* 4H-silicon carbide [P6₃mc, no. 186], chlorine diffusing interstitially, path: the lowest for long-range travel within one plane, charge -1: HSE06 (remark: a rival form or path lies close; not checked against measurements) lowest eigenvalue of the saddle-point elastic dipole tensor relative to the orientation-averaged ground state (positive for lattice expansion) -2.8 eV, intermediate principal component of the activation elastic dipole, saddle point minus orientation-averaged ground state (positive if it expands the crystal) -2.6 eV, maximum eigenvalue of the elastic dipole difference P_saddle − ⟨P_gs⟩, with ⟨ ⟩ the average over orientations (positive = expansive) 10.7 eV
* polar orthorhombic hafnia [Pca2₁, no. 29], lithium diffusing interstitially, path: the lowest for long-range travel along one line, charge +1: HSE06 (remark: not checked against measurements) lowest eigenvalue of the saddle-point elastic dipole tensor relative to the orientation-averaged ground state (positive for lattice expansion) -6.5 eV, intermediate principal component of the activation elastic dipole, saddle point minus orientation-averaged ground state (positive if it expands the crystal) 0.4 eV, maximum eigenvalue of the elastic dipole difference P_saddle − ⟨P_gs⟩, with ⟨ ⟩ the average over orientations (positive = expansive) 6.5 eV
* zincblende Si₀.₅Ge₀.₅, silver diffusing interstitially, an ordered alloy, path: the lowest for long-range travel, charge +1: PBEsol (remark: not checked against measurements) lowest eigenvalue of the saddle-point elastic dipole tensor relative to the orientation-averaged ground state (positive for lattice expansion) -1.4 eV, intermediate principal component of the activation elastic dipole, saddle point minus orientation-averaged ground state (positive if it expands the crystal) 3.1 eV, maximum eigenvalue of the elastic dipole difference P_saddle − ⟨P_gs⟩, with ⟨ ⟩ the average over orientations (positive = expansive) 3.1 eV
* monoclinic zirconium dioxide [P2₁/c, no. 14], manganese diffusing interstitially, path: the lowest for long-range travel along one line, charge +3: r²SCAN (remark: a rival form or path lies close; the supercell may bias an open shell's anisotropy; not checked against measurements) lowest eigenvalue of the saddle-point elastic dipole tensor relative to the orientation-averaged ground state (positive for lattice expansion) -0.1 eV, intermediate principal component of the activation elastic dipole, saddle point minus orientation-averaged ground state (positive if it expands the crystal) 10.4 eV, maximum eigenvalue of the elastic dipole difference P_saddle − ⟨P_gs⟩, with ⟨ ⟩ the average over orientations (positive = expansive) 20.5 eV
* Nb [Im-3m], O migration by the interstitial mechanism, path: the lowest for long-range travel: PBEsol (remark: an unconfirmed saddle; this method missed its lab check) lowest eigenvalue of the saddle-point elastic dipole tensor relative to the orientation-averaged ground state (positive for lattice expansion) 0.7 eV, intermediate principal component of the activation elastic dipole, saddle point minus orientation-averaged ground state (positive if it expands the crystal) 4.4 eV, maximum eigenvalue of the elastic dipole difference P_saddle − ⟨P_gs⟩, with ⟨ ⟩ the average over orientations (positive = expansive) 4.4 eV
* α-aluminum oxide, silicon diffusing interstitially, path: the lowest for long-range travel, charge +4: HSE06 (remark: depends on the cell's size; a rival form or path lies close; not checked against measurements) lowest eigenvalue of the saddle-point elastic dipole tensor relative to the orientation-averaged ground state (positive for lattice expansion) 1.3 eV, intermediate principal component of the activation elastic dipole, saddle point minus orientation-averaged ground state (positive if it expands the crystal) 9.7 eV, maximum eigenvalue of the elastic dipole difference P_saddle − ⟨P_gs⟩, with ⟨ ⟩ the average over orientations (positive = expansive) 17.3 eV
* fcc iridium [Fm3̄m, no. 225], nitrogen diffusing interstitially, path: the lowest for long-range travel: RPBE (remark: the same calculation in PBEsol missed its lab check) lowest eigenvalue of the saddle-point elastic dipole tensor relative to the orientation-averaged ground state (positive for lattice expansion) -6.6 eV, intermediate principal component of the activation elastic dipole, saddle point minus orientation-averaged ground state (positive if it expands the crystal) 5.4 eV, maximum eigenvalue of the elastic dipole difference P_saddle − ⟨P_gs⟩, with ⟨ ⟩ the average over orientations (positive = expansive) 5.4 eV
* wurtzite gallium(III) nitride [P6₃mc, no. 186], fluorine–vacancy pair moving on the nitrogen sublattice, path: the lowest for long-range travel within one plane, charge +3: HSE06 (remark: the pair may not be bound; a rival form or path lies close; not checked against measurements) lowest eigenvalue of the saddle-point elastic dipole tensor relative to the orientation-averaged ground state (positive for lattice expansion) -0.1 eV, intermediate principal component of the activation elastic dipole, saddle point minus orientation-averaged ground state (positive if it expands the crystal) 5.1 eV, maximum eigenvalue of the elastic dipole difference P_saddle − ⟨P_gs⟩, with ⟨ ⟩ the average over orientations (positive = expansive) 12.9 eV
* hafnium orthosilicate [I4₁/amd, no. 141], nitrogen diffusing interstitially, path: the lowest for long-range travel along one line, charge -3: HSE06 (remark: a rival form or path lies close; not checked against measurements) lowest eigenvalue of the saddle-point elastic dipole tensor relative to the orientation-averaged ground state (positive for lattice expansion) -11.7 eV, intermediate principal component of the activation elastic dipole, saddle point minus orientation-averaged ground state (positive if it expands the crystal) -8.3 eV, maximum eigenvalue of the elastic dipole difference P_saddle − ⟨P_gs⟩, with ⟨ ⟩ the average over orientations (positive = expansive) 0.4 eV
* wurtzite aluminum nitride, carbon–vacancy pair moving on the nitrogen sublattice, path: the lowest for long-range travel within one plane, charge 0: HSE06 (remark: a rival form or path lies close; not checked against measurements) lowest eigenvalue of the saddle-point elastic dipole tensor relative to the orientation-averaged ground state (positive for lattice expansion) -0.8 eV, intermediate principal component of the activation elastic dipole, saddle point minus orientation-averaged ground state (positive if it expands the crystal) 1.9 eV, maximum eigenvalue of the elastic dipole difference P_saddle − ⟨P_gs⟩, with ⟨ ⟩ the average over orientations (positive = expansive) 18.4 eV
* body-centered cubic molybdenum, tin–vacancy pair moving on the molybdenum sublattice, path: the lowest for long-range travel: r²SCAN (remark: the same calculation in PBEsol missed its lab check) lowest eigenvalue of the saddle-point elastic dipole tensor relative to the orientation-averaged ground state (positive for lattice expansion) -2.9 eV, intermediate principal component of the activation elastic dipole, saddle point minus orientation-averaged ground state (positive if it expands the crystal) 1.0 eV, maximum eigenvalue of the elastic dipole difference P_saddle − ⟨P_gs⟩, with ⟨ ⟩ the average over orientations (positive = expansive) 4.3 eV
* ordered Hf₀.₅Zr₀.₅O₂ [Pc, no. 7], cobalt diffusing interstitially, an ordered alloy, path: the lowest for long-range travel along one line, charge 0: PBEsol (remark: a rival form or path lies close; the supercell may bias an open shell's anisotropy; not checked against measurements) lowest eigenvalue of the saddle-point elastic dipole tensor relative to the orientation-averaged ground state (positive for lattice expansion) 2.3 eV, intermediate principal component of the activation elastic dipole, saddle point minus orientation-averaged ground state (positive if it expands the crystal) 5.2 eV, maximum eigenvalue of the elastic dipole difference P_saddle − ⟨P_gs⟩, with ⟨ ⟩ the average over orientations (positive = expansive) 11.6 eV
* diamond cubic silicon [Fd3̄m, no. 227], titanium diffusing interstitially, path: the lowest for long-range travel, charge 0: r²SCAN (remark: an unconfirmed saddle; this method missed its lab check) lowest eigenvalue of the saddle-point elastic dipole tensor relative to the orientation-averaged ground state (positive for lattice expansion) -0.1 eV, intermediate principal component of the activation elastic dipole, saddle point minus orientation-averaged ground state (positive if it expands the crystal) 3.4 eV, maximum eigenvalue of the elastic dipole difference P_saddle − ⟨P_gs⟩, with ⟨ ⟩ the average over orientations (positive = expansive) 15.2 eV
* diamond-cubic Ge [Fd-3m], Ti migration by the interstitial mechanism, path: the lowest for long-range travel, charge +1: HSE06 (remark: the same calculation in r2SCAN missed its lab check) lowest eigenvalue of the saddle-point elastic dipole tensor relative to the orientation-averaged ground state (positive for lattice expansion) 1.9 eV, intermediate principal component of the activation elastic dipole, saddle point minus orientation-averaged ground state (positive if it expands the crystal) 5.1 eV, maximum eigenvalue of the elastic dipole difference P_saddle − ⟨P_gs⟩, with ⟨ ⟩ the average over orientations (positive = expansive) 7.8 eV
* C54 titanium disilicide [Fddd, no. 70], boron diffusing interstitially, path: the lowest for long-range travel along one line: PBEsol (remark: not checked against measurements) lowest eigenvalue of the saddle-point elastic dipole tensor relative to the orientation-averaged ground state (positive for lattice expansion) -0.6 eV, intermediate principal component of the activation elastic dipole, saddle point minus orientation-averaged ground state (positive if it expands the crystal) 4.1 eV, maximum eigenvalue of the elastic dipole difference P_saddle − ⟨P_gs⟩, with ⟨ ⟩ the average over orientations (positive = expansive) 8.5 eV